DFT results

At the r2SCAN meta-GGA level, Ta3Rh (Pm-3n, cubic) shows a mean atomic volume of 17 Å^3/atom.
At the r2SCAN+U+rVV10 level, K4CrBr6 (C2/c, monoclinic) shows a mean Bader charge on potassium atoms of 0.85 e, a mean Bader charge on chromium atoms of 1.27 e and a mean Bader charge on bromine atoms of -0.78 e.
At the r2SCAN+rVV10 shifted to the HSE06 gap level, NaSr2LaSe4 (P2/m) shows a refractive index at 589 nm in a direction 44° from the a axis of 2.39, a refractive index along the b axis at 589 nm of 2.42 and a refractive index n for 589 nm light polarised at 25° to the c axis of 2.48.
According to r2SCAN+rVV10, K3ErBi2S6 (C2/m, monoclinic) has a hole effective mass along b of 0.64 m_e and a m*h,a of 0.68 m_e.
At the r2SCAN meta-GGA level, Ba4AlSbO8 (Cmmm, orthorhombic) shows a bulk/shear modulus ratio of 2.03, a speed of longitudinal sound waves of 5.20 km s⁻¹, a S-wave velocity VS of 2.83 km s⁻¹, a vm of 3.16 km s⁻¹, a Debye temperature TD of 379 K and a minimal lattice thermal conductivity (k_min) of 0.98 W/mK.
According to r2SCAN meta-GGA, Pd8Pt (I4/mmm, tetragonal) has a magnitude of the Pd spin magnetic moment with spin-orbit coupling of 0.37 Bohr magnetons, a magnitude of the Pt spin magnetic moment with spin-orbit coupling of 0.41 Bohr magnetons and a total spin mag. moment incl. SO coupling of 3.18 μB per formula unit.
According to r2SCAN meta-GGA, ordered NaSn0.5Ge0.5O2 (Pmn21, orthorhombic) has a ΔE_hull of 43 meV per atom, a cohesive energy of the solid of 4.35 eV atom⁻¹, a theoretical density of 4.29 g/cm3 and a formation energy E_f calculated with spin–orbit coupling (SOC) of -1.766 eV atom⁻¹.
At the r2SCAN+rVV10 level, Rb3Dy2HoS6 (C2/m) shows an electron DOS effective mass of 1.3 m_e, a CB effective density of states at 300 K of 3.8e+19 per cm³, an energy of the next conduction band above the lowest one of 0.50 eV, a hole eff. mass of 0.90 m_e, a hole density-of-states effective mass of 1.7 m_e and a valence-band effective DOS at 300 K of 5.8e+19 per cm³.
At the r2SCAN+rVV10 level, Y8ZnTe4Se3 (R-3m, rhombohedral) shows a reflectance at a wavelength of 450 nm of 23 %, a reflectance at a wavelength of 550 nm of 27 %, a reflectance at a wavelength of 633 nm of 35 % and a reflectance at a wavelength of 650 nm of 37 %.
According to r2SCAN meta-GGA, La2RhCuGe2 (P-6m2, hexagonal) has a DOS(EF) of 0.81 per eV per atom.
According to r2SCAN with spin–orbit coupling, SrAl2S4 (I422) has an energy separation of the spin-split valence bands of 0.00 meV and a spin splitting ΔCB of 5 meV.
According to r2SCAN+rVV10, La3AuS6 (P-1, triclinic) has a mean Bader charge on lanthanum atoms of 1.94 e, a mean Bader charge on gold atoms of 0.42 e and a mean Bader charge on sulfur atoms of -1.04 e.
According to r2SCAN meta-GGA, BaCu4Sb2 (R-3m, rhombohedral) has a 5p-projected electron count per Ba site in the occupied bands of 6.0, a band center ε_5p − EF of occupied Ba states of -14.16 eV, a 3d-projected electron count per Cu site in the occupied bands of 9.8, a band center ε_3d − EF of occupied Cu states of -3.18 eV, a 5s-projected electron count per Sb site in the occupied bands of 1.7 and a band center ε_5s − EF of occupied Sb states of -9.98 eV.
At the HSE06 hybrid DFT level, SrRhO3 (Cmcm, orthorhombic) shows a highest Rh on-site moment magnitude within atom-centered spheres of 0.53 Bohr magnetons and a highest O on-site moment magnitude within atom-centered spheres of 0.20 Bohr magnetons.
According to r2SCAN meta-GGA, SrPtAuAl2 (P4/nmm) has a small-sphere absorption in water over the 400–700 nm range of 28 μm²/μm³ and a small-sphere absorption in water over the 700–1350 nm range of 3.7 μm²/μm³.
At the HSE06 hybrid DFT level, KGa(SeO4)2 (C2/m, monoclinic) shows a calculated smallest direct gap of 5.19 eV and a calculated E_gap with SO coupling of 5.04 eV.
According to r2SCAN meta-GGA, RhTeS (P21/c, monoclinic) has a mean ε2 over 800–2500 nm (interband only, no Drude term) of 23.
According to r2SCAN meta-GGA, CaNi2Sb2 (C2/m, monoclinic) has a bare plasma frequency ωpl of 4.51 eV, a root-mean-square Fermi velocity of 5.84 ×10⁵ m/s, a ρλ of 14.6 ×10⁻¹⁶ Ω m², a minimum plasma frequency of 4.23 eV, a maximum plasma frequency of 4.95 eV and a figure of merit ρλ along the optimal transport axis of 13.4 ×10⁻¹⁶ Ω m².
At the r2SCAN meta-GGA level, FeRuRh6 (P4/mmm, tetragonal) shows a resistivity × MFP, worst axis of 11.9 ×10⁻¹⁶ Ω m².
At the r2SCAN+U level, SrLa2Cr2O7 (I4/mmm, tetragonal) shows a hole effective mass in the ab plane of 2.3 m_e and a hole effective mass along [001] of 24 m_e.
According to r2SCAN meta-GGA, the 193Ir Mössbauer effect in Y2IrPdSi4 (Amm2, orthorhombic) has an isomer shift at Ir nuclei with respect to a metallic Ir absorber of 0.97 mm/s.
At the r2SCAN meta-GGA level, BiInF4 (I41/amd, tetragonal) shows a ΔE_hull of 205 meV per atom, a cohesive energy of the solid of 3.61 eV atom⁻¹, a theoretical density of 6.43 g/cm3 and a formation energy E_f calculated with spin–orbit coupling (SOC) of -2.140 eV atom⁻¹.
At the r2SCAN meta-GGA level, GdYCu2O2S2 (P4mm, tetragonal) shows an average gadolinium spin moment with its induced spin polarisation included of 7 Bohr magnetons.
At the r2SCAN meta-GGA level, Zr2NiPdCu2Ga2 (P-4m2) shows a shear modulus of 34.5 GPa, an E-modulus of 96.2 GPa, a Poisson ratio of 0.40, a theoretical density of 8.50 g/cm3, a modulus of hydrostatic compression of 153 GPa and an elastic anisotropy (universal index) of 1.1.